Simulation summary

## ZrTaWC3 (space group P-3m1), P-3m1 order with 33% unlike pairs
PET-MAD-S 1.6 (machine-learned potential) results
bulk modulus K: 263 GPa